DFT results

Within HSE06 on r²SCAN geometries, an O atom (bonded to 2 In and 2 Zn; 2.52 Å from the defect) at interstitial H (charge -1; as a hydroxyl; nearest metals Zn at 2.1 Å, Zn at 2.3 Å, Zn at 2.4 Å, In at 2.5 Å and In at 2.7 Å) in amorphous multicomponent oxide with In, Ga and Zn cations in a mole ratio of 2:1:3 (remark: such values missed their lab check; a learned potential made the glass; the structure isn't a minimum in HSE06; metals trap two of the electrons, and in HSE06 such forms are almost never as stable as charge +1; includes a lasting rearrangement of the glass) is found to have a quadrupole coupling C_Q of ¹⁷O of 3.31 MHz.
Within r²SCAN with semicore states, an O atom (bonded to 1 In, 1 Ga and 2 Zn at 1.96 to 2.12 Å) in amorphous multicomponent oxide with In, Ga and Zn cations in a mole ratio of 2:3:1 (sample 3, generated by quenching, no defect introduced) (remark: such values missed their lab check; a learned potential made the glass) is found to have a quadrupole coupling C_Q of ¹⁷O of -0.94 MHz.
An O atom (bonded to 2 In and 2 Ga at 1.87 to 2.23 Å) in amorphous In-Ga oxide (In:Ga = 1:1) (defect-free, quenched sample 6) was studied in LAK on r²SCAN geometries (remark: such values missed their lab check; a learned potential made the glass), where its quadrupole coupling C_Q of ¹⁷O equals 2.39 MHz.
Within LAK on r²SCAN geometries, an O atom (bonded to 4 Zn at 1.93 to 1.99 Å) in amorphous gallium-zinc oxide (1:2 Ga:Zn) (sample 3, generated by quenching, no defect introduced) (remark: such values missed their lab check; a learned potential made the glass) is found to have a quadrupole coupling C_Q of ¹⁷O of -2.07 MHz.
Within HSE06 on r²SCAN geometries, an O atom (neighbours Ga at 1.79 Å (which has 3 O), Ga at 1.87 Å (4 O), Zn at 2.01 Å (4 O); 3.62 Å from the defect) at an O vacancy (charge +2; the missing O was bonded to 1 In, 1 Ga and 1 Zn; nearest metals In at 2.1 Å, Zn at 2.3 Å, Ga at 2.6 Å, Ga at 3.7 Å and Ga at 3.9 Å) in amorphous multicomponent oxide with In, Ga and Zn cations in a mole ratio of 1:2:1 (remark: such values missed their lab check; a learned potential made the glass) is found to have a quadrupole coupling C_Q of ¹⁷O of 5.79 MHz and a field-gradient asymmetry η of 0.76.
An O atom (bonded to 3 In and 1 Zn; 2.60 Å from the defect) at interstitial H (charge -1; as a hydroxyl; nearest metals Zn at 2.6 Å, In at 2.8 Å, Ga at 2.8 Å, In at 2.8 Å and Zn at 2.9 Å) in amorphous multicomponent oxide with In, Ga and Zn cations in a mole ratio of 3:1:2 was studied in HSE06 on r²SCAN geometries (remark: such values missed their lab check; a learned potential made the glass; it may ionize in a larger cell; metals trap two of the electrons, and in HSE06 such forms are almost never as stable as charge +1), where its quadrupole coupling C_Q of ¹⁷O equals -2.01 MHz.
An O atom (bonded to 1 Ga and 2 Zn; 3.85 Å from the defect) at an O vacancy with one H 4.2 Å away (charge -1; as H on metal; the missing O was bonded to 1 Ga and 3 Zn; the metals nearest to the vacant site are Zn at 1.4 Å, Zn at 1.4 Å, Zn at 1.6 Å, Zn at 3.4 Å and Zn at 3.4 Å) in amorphous multicomponent oxide with In, Ga and Zn cations in a mole ratio of 1:3:6 was studied in r2SCAN meta-GGA (remark: such values missed their lab check; a learned potential made the glass; metals trap two of the electrons, and in HSE06 such forms are almost never as stable as charge +1), where its quadrupole coupling C_Q of ¹⁷O equals 5.59 MHz and its field-gradient asymmetry η equals 0.18.
An O atom (bonded to 3 Ga and 1 Zn; to 3 Ga without the defect; 2.80 Å from the defect) at an O vacancy (charge +2; the missing O was bonded to 2 Ga and 1 Zn; nearest metals Ga at 1.9 Å, Ga at 2.0 Å, Zn at 2.0 Å, Zn at 3.2 Å and Ga at 3.3 Å) in amorphous Ga-Zn oxide (Ga:Zn = 2:1) was studied in HSE06 on r²SCAN geometries (remark: such values missed their lab check; a learned potential made the glass; includes a lasting rearrangement of the glass; the sign means little, as η is near 1), where its quadrupole coupling C_Q of ¹⁷O equals -2.90 MHz.
Within HSE06 on r²SCAN geometries, an O atom (bonded to 2 In, 1 Ga and 1 Zn; 3.74 Å from the defect) at interstitial H (charge -1; as H on metal; nearest metals Zn at 1.7 Å, In at 1.8 Å, Zn at 2.8 Å, Ga at 3.1 Å and In at 3.2 Å) in amorphous multicomponent oxide with In, Ga and Zn cations in a mole ratio of 3:1:1 (remark: such values missed their lab check; a learned potential made the glass; usually not the lowest form at this charge) is found to have a quadrupole coupling C_Q of ¹⁷O of 4.40 MHz.
Within LAK on r²SCAN geometries, an O atom (bonded to 1 In, 1 Ga and 2 Zn; to 1 Ga and 2 Zn without the defect; 2.78 Å from the defect) at an O vacancy (charge +2; the missing O was bonded to 2 In, 1 Ga and 1 Zn; nearest metals Ga at 2.1 Å, Zn at 2.4 Å, In at 2.4 Å, In at 2.7 Å and Ga at 3.0 Å) in amorphous In-Ga-Zn oxide (In:Ga:Zn = 2:1:2) (remark: such values missed their lab check; a learned potential made the glass; includes a lasting rearrangement of the glass) is found to have a quadrupole coupling C_Q of ¹⁷O of 2.83 MHz.
Within r2SCAN meta-GGA, an O atom (bonded to 2 In and 2 Zn; 3.66 Å from the defect) at an O vacancy (charge 0; the missing O was bonded to 2 In and 1 Zn; nearest metals In at 1.6 Å, Zn at 1.6 Å, In at 2.1 Å, Zn at 2.9 Å and Zn at 3.2 Å) in amorphous indium-zinc oxide (1:2 In:Zn) (remark: such values missed their lab check; a learned potential made the glass) is found to have a quadrupole coupling C_Q of ¹⁷O of 3.91 MHz and a field-gradient asymmetry η of 0.04.
An O atom (bonded to 1 Ga and 3 Zn; 3.40 Å from the defect) at an O vacancy (charge 0; the missing O was bonded to 4 Zn; nearest metals Zn at 1.8 Å, Zn at 1.8 Å, Zn at 1.9 Å, Zn at 3.0 Å and Ga at 3.3 Å) in amorphous gallium-zinc oxide (1:1 Ga:Zn) was studied in r2SCAN meta-GGA (remark: such values missed their lab check; a learned potential made the glass; the sign means little, as η is near 1), where its quadrupole coupling C_Q of ¹⁷O equals 2.32 MHz and its field-gradient asymmetry η equals 1.